DFT results

formula	space group	system	functional	remark	surface energy [J/m²]
Ta₆Cr₅Mn	Immm	(001)-oriented surface, 19.4-Å-thick slab	GGA-PBEsol	-	3.12
KCaAs	P4/nmm	(100)-oriented surface, 10.1-Å-thick slab	r2SCAN+D3(BJ)	doubtful: it includes the strain energy of another functional's geometry	0.60
Rb2NbCl6	Fm-3m	(111) surface, 17.2 Å film	WC	doubtful: it includes the strain energy of another functional's geometry	0.08
TiMo	Pmmn	(100)-oriented surface, 4.4-Å-thick slab	HSE06	doubtful: it includes the strain energy of another functional's geometry	2.44